First-principles data

According to LC-ωPBE, tetragonal rutile tin(IV) oxide (+1% (100) biaxial strain) has a calculated smallest direct gap of 8.303 eV. In the lab, SnO2 (P42/mnm) shows a band gap of 3.7 eV (n-type). According to DFT-r2SCAN, RhAl3 in C2/c has a density of states within about 0.2 eV of the Fermi level of 0.364 states/eV per atom. At the DFT-r2SCAN level, CaAgGe in #194 shows a volume of 22 Å³ per atom. At the DFT-PBEsol level, Ti2Mo2Pt in #139 (remark: doubtful) shows a resistivity times mean free path, ρλ (along c) of 19.41 10⁻¹⁶ Ω m². According to PET-MAD-S 1.6 (machine-learned potential), HgTlGaSnBr4 in #8 has a shear modulus (Hill average) of 7.41 GPa, a Young's modulus (Hill average) of 18.85 GPa, a Poisson's ratio (Hill average) of 0.272, a longitudinal speed of sound in a polycrystal of 2.016 km/s, a transverse speed of sound in a polycrystal of 1.129 km/s and an elastic Debye temperature of 117.1 K. According to DFT-PBEsol, Zr4Pd4LiAg3 in Imm2 has an energy of formation of -0.5 eV per atom. At the DFT-PBEsol level, TaNb2W2Mo in Cmmm shows an energy of formation of -0.1 eV per atom. According to DFT-HSE06, ordered Sn0.3Si0.7 in #119 (ε_[110] = -3%, uniaxial) has an energy relative to the unstrained cell of 6.463 meV/atom and a uniaxial stress, positive in tension of -2.791 GPa.